Simulation summary

Calculations on the gas-phase reaction GeMe3(SMe) → GeMe3 + SMe with a collision-limit estimate on CCSD(T)//PBE0-D3(BJ) (remark: not checked against measurements) yield a log10 of an upper bound on the high-pressure rate constant in s⁻¹ at 200 °C of -18.0, a log10 of an upper bound on the high-pressure rate constant in s⁻¹ at 300 °C of -11.7 and a log10 of an upper bound on the high-pressure rate constant in s⁻¹ at 400 °C of -7.2.

Calculations on the gas-phase reaction Sc(dmamp)3 → Sc(dmamp)2 + dmamp (dmamp: 1-dimethylamino-2-methyl-2-propoxo) with a collision-limit estimate on ωB97M(2)//PBE0-D3(BJ) (remark: not checked against measurements; the functionals disagree widely) yield a log10 of an upper bound on the high-pressure rate constant in s⁻¹ at 200 °C of -37.3, a log10 of an upper bound on the high-pressure rate constant in s⁻¹ at 300 °C of -26.9 and a log10 of an upper bound on the high-pressure rate constant in s⁻¹ at 400 °C of -19.6.

With a collision-limit estimate on ωB97M-V//PBE0-D3(BJ), we obtain for the gas-phase reaction RuF3 → RuF2 + F (remark: not checked against measurements; spin-orbit coupling is treated only roughly) a log10 of an upper bound on the high-pressure rate constant in s⁻¹ at 200 °C of -19.0, a log10 of an upper bound on the high-pressure rate constant in s⁻¹ at 300 °C of -13.0 and a log10 of an upper bound on the high-pressure rate constant in s⁻¹ at 400 °C of -8.7.

Calculations on the gas-phase reaction Zr(SiCl3)Cl3 → ZrCl3 + SiCl3 with a collision-limit estimate on ωB97M(2)//PBE0-D3(BJ) (remark: not checked against measurements) yield a log10 of an upper bound on the high-pressure rate constant in s⁻¹ at 200 °C of -7.0, a log10 of an upper bound on the high-pressure rate constant in s⁻¹ at 300 °C of -2.4 and a log10 of an upper bound on the high-pressure rate constant in s⁻¹ at 400 °C of 0.9.